Calculated properties

According to mBEEF, VNIBr3 (P-1, triclinic) (with the lattice vectors of VNICl3) has a calculated E_gap of 1.16 eV.

At the TPSS level, Ag2CuAuSb2 (P-4m2, tetragonal) shows an electronic density of states near the Fermi level (within about 0.4 eV) of 0.300 states/eV per atom.